{"formula": "MgY2MnB", "sg": "P4/mmm", "xc": "DFT (PBEsol)", "elastic Debye temperature [K]": 394.8}
{"formula": "AuPdCa₂", "sg": "Cmmm", "xc": "HSEsol", "volume [Å³/atom]": 22.3}
{"formula": "Cr₅B₂P", "sg": "Fmmm", "case": "Mo substituting for Cr (Mo_{Cr}) (9-fold site), 1 in every 20 substituted", "xc": "DFT (r2SCAN)", "lattice constant a [Å]": 7.806, "lattice constant b [Å]": 7.827, "lattice constant c [Å]": 10.33, "mean distance from the doped site to its 9 nearest neighbours [Å]": 2.448, "change in volume per atom [%]": 1.526}
{"formula": "In3GaAs2SbP", "sg": "C2", "xc": "CAM-B3LYP", "calculated band gap [eV]": 2.79}